## Si, C-N pair (C_Si–N_Si), 0 charge state, C_3v configuration
PBEsol at r²SCAN's lattice results
⟨d(N–Si)⟩ (defect N, 3 neighbors, 64-site cell, 1 k-point): 1.840 Å
⟨d(C–Si)⟩ (defect C, 3 neighbors, 64-site cell, 1 k-point): 1.885 Å

## 4H-SiC (P63mc), N on C's site next to a vacancy of Si, 4H polytype, charge -2, C1 but nearly Cs symmetry
RPBE at r²SCAN's lattice results
average distance between the defect N atom and 3 neighboring Si atoms: 1.772 Å